DFT results

We ran DFT-HSE06 on ordered PbS0.5Se0.25Te0.25 [No. 119] (P = 1 GPa) and found that its dilatation ΔV/V is -1.892 %. When Cd2GeSiAs4 [I-4] (at 6 GPa) is calculated with DFT-HSE06, the dilatation ΔV/V is -7.488 %.